DFT results

hexagonal ditungsten nitride (No. 194), dilute Sc<sub>W</sub> by r2SCAN -> solution energy at the solubility limit 2.46 eV, volume change of the host lattice 2.8 Å³ per solute atom, strongest impurity–vacancy binding energy (vacancy on a neighbouring site) 0.22 eV
tetragonal Sr<sub>2</sub>Bi<sub>2</sub>Ti<sub>2</sub>OF<sub>2</sub> (No. 139), dilute B<sub>O</sub> by r2SCAN -> solution energy at the solubility limit 1.96 eV, volume change of the host lattice 10.3 Å³ per solute atom
monoclinic V<sub>3</sub>Se<sub>4</sub> (No. 12), gallium dissolved at low concentration by r2SCAN (remark: it replaces V) -> solution energy at the solubility limit 0.67 eV, volume change of the host lattice 5.5 Å³ per solute atom
L12 Mn3Ge (Pm-3m), dilute Zr solute by r2SCAN (remark: it replaces Mn) -> solution energy at the solubility limit 1.56 eV, volume change of the host lattice 15.0 Å³ per solute atom, μ<sub>solute</sub> 0.3 μB
cubic Sr<sub>3</sub>Ir<sub>4</sub>Ga<sub>4</sub> (No. 217), indium dissolved at low concentration by r2SCAN (remark: it replaces Ga) -> solution energy at the solubility limit 0.44 eV, volume change of the host lattice 9.3 Å³ per solute atom
Hf3Al3N (Fd-3m), dilute Si solute by r2SCAN (remark: it replaces Al) -> solution energy at the solubility limit 0.98 eV, volume change of the host lattice -3.2 Å³ per solute atom
orthorhombic titanium monosilicide (No. 63), magnesium dissolved at low concentration by r2SCAN (remark: it replaces Ti) -> solution energy at the solubility limit 1.02 eV, volume change of the host lattice 4.7 Å³ per solute atom
tetragonal iridium oxide (No. 136), bismuth dissolved at low concentration by r2SCAN (remark: it replaces Ir) -> solution energy at the solubility limit 1.83 eV, volume change of the host lattice 10.3 Å³ per solute atom
tetragonal ditantalum silicide (No. 140), phosphorus dissolved at low concentration by r2SCAN (remark: it replaces Si) -> solution energy at the solubility limit 0.43 eV, volume change of the host lattice -2.0 Å³ per solute atom
α-SnO (P4/nmm), dilute Ru solute by r²SCAN+rVV10 (remark: it replaces Sn) -> solution energy at the solubility limit 4.03 eV, volume change of the host lattice -0.2 Å³ per solute atom, μ<sub>solute</sub> 1.2 μB, strongest impurity–vacancy binding energy (vacancy on a neighbouring site) 0.86 eV
Ti2Ag (I4/mmm), dilute W solute by r2SCAN (remark: it replaces Ag) -> solution energy at the solubility limit 0.97 eV, volume change of the host lattice -2.5 Å³ per solute atom
tetragonal MnCo<sub>2</sub>Ga<sub>4</sub> (No. 123), silicon dissolved at low concentration by r2SCAN (remark: it replaces Ga) -> solution energy at the solubility limit 0.75 eV, volume change of the host lattice -3.8 Å³ per solute atom
fluorite-type PtSn<sub>2</sub> (No. 225), rhodium dissolved at low concentration by r2SCAN (remark: it replaces Pt) -> solution energy at the solubility limit -0.11 eV, volume change of the host lattice -6.0 Å³ per solute atom, strongest impurity–vacancy binding energy (vacancy on a neighbouring site) -0.27 eV
orthorhombic CoSe2 (Pnnm), dilute Al solute by r2SCAN (remark: it replaces Co) -> solution energy at the solubility limit 0.98 eV, volume change of the host lattice 12.4 Å³ per solute atom
B1 tantalum carbide, dilute Ca<sub>Ta</sub> by r2SCAN -> solution energy at the solubility limit 0.69 eV, volume change of the host lattice 4.7 Å³ per solute atom
CrSi2-type tantalum digermanide, vanadium dissolved at low concentration by r2SCAN (remark: it replaces Ta) -> solution energy at the solubility limit 0.40 eV, volume change of the host lattice -3.7 Å³ per solute atom, μ<sub>solute</sub> 0.8 μB
Mo3Al2C (P4132), dilute P solute by r2SCAN (remark: it replaces C) -> solution energy at the solubility limit 0.90 eV, volume change of the host lattice 13.3 Å³ per solute atom
tetragonal LaB<sub>2</sub>C<sub>2</sub> (No. 127), antimony dissolved at low concentration by r2SCAN (remark: it replaces La) -> solution energy at the solubility limit 5.26 eV, volume change of the host lattice 2.4 Å³ per solute atom
post-perovskite calcium iridate, bismuth dissolved at low concentration by r2SCAN (remark: it replaces Ca) -> solution energy at the solubility limit 0.58 eV, volume change of the host lattice 4.2 Å³ per solute atom
W2C (Pbcn), dilute Au solute by r2SCAN (remark: it replaces W) -> solution energy at the solubility limit 2.93 eV, volume change of the host lattice 4.0 Å³ per solute atom
cubic silicon diphosphide, dilute B<sub>P</sub> by r2SCAN -> solution energy at the solubility limit 2.64 eV, volume change of the host lattice -6.0 Å³ per solute atom
tau-Co<sub>23</sub>B<sub>6</sub>, sulfur dissolved at low concentration by r2SCAN (remark: it replaces B) -> solution energy at the solubility limit 0.96 eV, volume change of the host lattice 6.8 Å³ per solute atom
cubic Ta<sub>3</sub>Al<sub>2</sub>C (No. 213), bismuth dissolved at low concentration by r2SCAN (remark: it replaces Al) -> solution energy at the solubility limit 2.87 eV, volume change of the host lattice 7.2 Å³ per solute atom
AgAu2 (Immm), dilute Hf solute by r2SCAN (remark: it replaces Ag) -> solution energy at the solubility limit 0.65 eV, volume change of the host lattice 2.9 Å³ per solute atom
tetragonal lanthanum aluminum germanide (No. 109), arsenic dissolved at low concentration by r2SCAN (remark: it replaces Ge) -> solution energy at the solubility limit 1.06 eV, volume change of the host lattice 0.3 Å³ per solute atom
Sc2Co21B6 (Fm-3m), dilute Si solute by r2SCAN (remark: it replaces Sc) -> solution energy at the solubility limit -0.12 eV, volume change of the host lattice -8.5 Å³ per solute atom
Ta2Ge (Pnma), dilute P solute by r2SCAN (remark: it replaces Ge) -> solution energy at the solubility limit 0.38 eV, volume change of the host lattice -3.7 Å³ per solute atom
C49-titanium disilicide, tungsten dissolved at low concentration by r2SCAN (remark: it replaces Ti) -> solution energy at the solubility limit 1.22 eV, volume change of the host lattice -1.5 Å³ per solute atom
orthorhombic YMoC<sub>2</sub> (No. 62), copper dissolved at low concentration by r2SCAN (remark: it replaces C) -> solution energy at the solubility limit 1.53 eV, volume change of the host lattice 8.9 Å³ per solute atom
orthorhombic NbPd<sub>2</sub> (No. 71), copper dissolved at low concentration by r2SCAN (remark: it replaces Pd) -> solution energy at the solubility limit 0.01 eV, volume change of the host lattice -2.4 Å³ per solute atom
beta1-trinickel silicide, arsenic dissolved at low concentration by r2SCAN (remark: it replaces Si) -> solution energy at the solubility limit 0.21 eV, volume change of the host lattice 3.0 Å³ per solute atom
Zr6CoGa2 (P-62m), dilute Al solute by r2SCAN (remark: it replaces Ga) -> solution energy at the solubility limit 0.02 eV, volume change of the host lattice 1.5 Å³ per solute atom